transition-state theory on rev-vdW-DF2//r2SCAN+rVV10 (no better than guessing on published processes) run on bare Ru(0001) versus amorphous HfO2 with 6.7 OH per nm², initial uptake of tetrakis(tert-butoxo)hafnium after the inhibitor butanal (100 Pa; a layer with a one-molecule gap in each cell wherever it stays), precursor at 10 Pa (remark: this method missed its lab check on sticking probabilities; first steps on ideal surfaces, not a film's selectivity; one patch of a glass that a learned potential made; this approach missed its lab check on selectivity; uptake on HfO2 is rough; uptake on Ru(0001) may be too high) finished: log10 of the ratio of the uptake rate on Ru(0001) to that on HfO2 at 150 °C = -8.5, log10 of the ratio of the uptake rate on Ru(0001) to that on HfO2 at 250 °C = -8.7, log10 of the ratio of the uptake rate on Ru(0001) to that on HfO2 at 350 °C = -8.6